First-principles data

compound	symmetry	method	remark	result
Ca2MnBiO6	C2/m	MACE-MPA-0 (machine-learned potential)	not the ground state	shear modulus (Hill average) 53.53 GPa; Young's modulus (Hill average) 138.6 GPa; Poisson's ratio (Hill average) 0.294; longitudinal speed of sound in a polycrystal 5.739 km/s; transverse speed of sound in a polycrystal 3.097 km/s; elastic Debye temperature 436.7 K
Co$_{2}$AgCu$_{3}$	No. 156	PET-OMat-S (machine-learned potential)	-	shear modulus (Hill average) 48.08 GPa; Young's modulus (Hill average) 129.6 GPa; elastic constant C11 226.4 GPa; elastic constant C12 126.6 GPa; elastic constant C13 86.35 GPa; elastic constant C33 231.4 GPa
Co$_{2}$ZnSi	No. 65	SevenNet-0 (machine-learned potential)	-	shear modulus (Hill average) 65.39 GPa; Young's modulus (Hill average) 179.2 GPa; elastic constant C11 310.6 GPa; elastic constant C12 212.5 GPa; elastic constant C13 210.4 GPa; elastic constant C33 231.7 GPa
Hf$_{3}$ZnO	No. 63	MACE-MPA-0 (machine-learned potential)	-	shear modulus (Hill average) 65.35 GPa; Young's modulus (Hill average) 172.9 GPa; Poisson's ratio (Hill average) 0.323; longitudinal speed of sound in a polycrystal 4.456 km/s; transverse speed of sound in a polycrystal 2.280 km/s; elastic Debye temperature 299.9 K
CaPdAlSi2	I-4m2	MACE-MPA-0 (machine-learned potential)	-	shear modulus (Hill average) 43.40 GPa; Young's modulus (Hill average) 113.4 GPa; elastic constant C11 154.2 GPa; elastic constant C12 45.20 GPa; elastic constant C13 76.88 GPa; elastic constant C33 184.5 GPa
Pb$_{4}$SnS$_{3}$Se$_{2}$	No. 8	PBEsol	-	shear modulus (Hill average) 30.67 GPa; Young's modulus (Hill average) 77.15 GPa; Poisson's ratio (Hill average) 0.258; longitudinal speed of sound in a polycrystal 3.524 km/s; transverse speed of sound in a polycrystal 2.013 km/s; elastic Debye temperature 223.7 K
B$_{3}$N$_{2}$P	No. 119	PET-OMAD-S (machine-learned potential)	-	shear modulus (Hill average) 233.0 GPa; Young's modulus (Hill average) 538.2 GPa; elastic constant C11 517.0 GPa; elastic constant C12 73.48 GPa; elastic constant C13 148.4 GPa; elastic constant C33 582.6 GPa
RaMg2S3	Immm	PET-MAD-S 1.6 (machine-learned potential)	-	shear modulus (Hill average) 32.78 GPa; Young's modulus (Hill average) 82.56 GPa; Poisson's ratio (Hill average) 0.259; longitudinal speed of sound in a polycrystal 4.867 km/s; transverse speed of sound in a polycrystal 2.775 km/s; elastic Debye temperature 317.8 K